DFT results

the reaction Ir(acac)(CO)2* + O* → Ir(CH3C(O)CC(CH3)O)(CO)2* + OH* on Ir(111) precovered with 7.4 O per nm² (1.61 nm² cell, acac: acetylacetonate) was studied in RPBE//rev-vdW-DF2 (remark: the clean surface's cell may differ in width), where its energy of the transition state less that on the clean surface, both relative to the gas equals 2.82 eV.

Within a collision-limit estimate on PBE0-D3(BJ), the gas-phase reaction Hf(MeCp)(NEt2)3 → Hf(MeCp)(NEt2)2 + NEt2 (remark: not checked against measurements) is found to have a log10 of an upper bound on the high-pressure rate constant in s⁻¹ (200 °C) of -17.2, a log10 of an upper bound on the high-pressure rate constant in s⁻¹ (300 °C) of -10.5 and a log10 of an upper bound on the high-pressure rate constant in s⁻¹ (400 °C) of -5.9.

Within r2SCAN+rVV10, Al:ZrO2 in the antipolar Pbca phase, 18.8 cation% Al, with compensating V_O on 4.69% of O sites (unstressed, disorder represented by a single Zr26Al6O61 quasirandom cell) (remark: not checked against measurements) is found to have a shortest edge of the pseudocubic cell of 4.999 Å, a middle edge of the pseudocubic cell of 5.036 Å and a longest edge of the pseudocubic cell of 5.164 Å.

The reaction P=O + H2O → P(OH)-OH of one molecule with one P=O bond in amorphous Si28B6P4O75 (BPSG, 3 B : 2 P : 14 Si) (one site chosen for a low-lying TS, bond length 1.46 Å, attacked P neighbors: 4 O, double-bond O neighbors: 1 P) was studied in rev-vdW-DF2 on r2SCAN+rVV10 geometries (remark: barely checked against measurements; the glass is a bond-switching model; other bonds change too; probably about 0.2 eV too low, to judge by coupled cluster on molecules; a higher saddle may lie on the way), where its transition-state energy (relative to the free gas and the empty glass) equals 0.49 eV and its activation barrier (from the molecule's lowest state beside the bond) equals 0.48 eV.

One impact of a neutral 5 eV Cl atom on clean Si(100)-p(2×2) with buckled dimers (incidence: normal, aim offset: 0.1 Å from the highest Si, impact parameters: 0.10 Å (Si, top) and 1.82 Å (Si, 1.4 Å below top), slab: 0 K, depth origin: highest host atom (negative = above)) was studied in r2SCAN molecular dynamics (remark: one trajectory, not a mean), where its distance from the projectile to its nearest atom (at 1.3 fs) equals 3.79 Å, its distance from the projectile to its nearest atom (at 12.4 fs) equals 3.15 Å, its distance from the projectile to its nearest atom (at 22.8 fs) equals 2.50 Å, its distance from the projectile to its nearest atom (at 32.3 fs) equals 1.83 Å, its distance from the projectile to its nearest atom (at 38.6 fs) equals 1.60 Å and its distance from the projectile to its nearest atom (at 67.6 fs) equals 3.15 Å.

Within r2SCAN with semicore states, an O atom (bonded to 1 In, 1 Ga and 1 Zn at 1.82 to 2.08 Å) in a-InGaZnO4 (cooling rate 3 K/ps) (pristine structure from quench run 8) (remark: such values missed their lab check; a learned potential made the glass) is found to have a quadrupole coupling C_Q of ¹⁷O of 5.58 MHz.

The reaction SnH2* → Sn* + H2(g) (elimination from an adsorbed fragment; the group's H leaves with one of its own H atoms) bridging the two atoms of one dimer (Ge and Ge) on otherwise clean Si(001)-2×1, with its top layer of Ge (2.36 nm² cell) was studied in HSE06-D3(BJ)//r2SCAN+rVV10 (remark: not checked against measurements; the surface rearranged as it relaxed), where its reaction energy (to the separated products) equals 0.17 eV, its reaction energy (to the adsorbed products, before desorption) equals 0.05 eV and its desorption energy of the gaseous product equals 0.12 eV.

Migration of the carbon interstitial in Ru [P63/mmc, hexagonal] (∥ [001] (fastest axis), P_CH4 = P_H2 = 1 bar, dilute behavior assumed, formation of compound phases excluded) was studied in PBEsol + harmonic transition-state theory on rescaled r2SCAN geometries and vibrations (remark: the same calculation in r2SCAN missed its lab check on diffusivities), where its log10 of the permeability in atoms/(m s) (100 °C) equals -27.6, its log10 of the permeability in atoms/(m s) (400 °C) equals -2.9 and its log10 of the permeability in atoms/(m s) (800 °C) equals 8.8.

the gas-phase ligand exchange MoH2Cp2 + Al(CH3)2Cl → MoHCp2Cl + AlH(CH3)2 was studied in r2SCAN-D4//ωB97X-D3(BJ) (remark: not checked against measurements; the saddle lies below the separated products), where its activation enthalpy at 298 K (from separated reactants, singlet path) equals 85.7 kJ/mol.

Within r2SCAN+rVV10, SiH3(NMe2) adsorbed on hydroxylated wurtzite ZnO(10-10), with 3.0 terminal OH, 3.0 bridging OH and 3.0 H2O per nm² (non-dissociative adsorption, θ = 0.75 nm⁻²) (remark: at best metastable, as a reacted form is lower in r2SCAN+rVV10) is found to have a net Bader charge on the adsorbate of 0.04 e and a vacuum level shift on adsorption of -0.18 eV.

Within HSE06, V_O in a-In-Ga-Zn-O (In:Ga:Zn = 1:3:6) (154-atom cell, configuration 1) (remark: a learned potential made the glass; not checked against measurements) is found to have a long-range migration barrier from the deepest site (charge +2) of 1.78 eV.

gaseous InMe2(NMe2)⁺ (doublet, cation of: (dimethylamido)dimethylindium) was studied in ωB97X-D3(BJ), where its In-C distance (center to ligand) equals 2.098 Å, its In-N distance equals 2.294 Å, its C-In-C angle equals 156 degrees and its C-In-N angle equals 102 degrees.

HfCl4 adsorbed on a full inhibitor layer of 3-hexyne (bound by hexyne → C6H9* + ½ H2; 3.4 per nm²), less one molecule per cell, on bare Co(0001) (1.47 nm² cell) was studied in rev-vdW-DF2//r2SCAN+rVV10 (remark: not checked against measurements), where its molecular adsorption energy (negative if bound) equals -0.55 eV.

antipolar o-ZrO2 (Pbca) containing 12.5% La and 6.25% Si on a cation basis plus compensating V_O on 3.12% of the O sublattice (unstressed, disorder represented by a single Zr26La4Si2O62 quasirandom cell) was studied in r2SCAN+rVV10, where its effective coordination number of La equals 7.1, its mean bond length of La equals 2.434 Å, its effective coordination number of Zr equals 6.4, its mean bond length of Zr equals 2.139 Å, its effective coordination number of Si equals 4.4 and its mean bond length of Si equals 1.692 Å.

a (001)-oriented SrTiO3/SrSnO3 perovskite superlattice (1 and 1 cation planes in turn, stress-free, space group P1, pseudocubic axes a ≤ b, single domain at 0 K and fixed strain) was studied in PBEsol (remark: the same calculation in r2SCAN+rVV10 missed its lab check; functionals disagree on how polar it is; the cell is polar, so this may be a frozen ferroelectric's response; its symmetry isn't settled; omits the quantum motion that keeps real SrTiO3 non-polar), where its mean static permittivity equals 58.1, its static permittivity normal to the layers equals 31.3, its static permittivity along a equals 60.9, its static permittivity along b equals 82.1 and its static permittivity along c equals 31.2.

A ruthenium atom occupying a tungsten lattice site in 2H-WSe2 was studied in r2SCAN+rVV10 (remark: the spin is unsure), where its unpaired electrons (charge +2) equals 0.0, its unpaired electrons (charge +1) equals 1, its unpaired electrons (charge 0) equals 0.0 and its local moment on the Ru atom (charge +1, in its PAW sphere) equals 0.30 μB.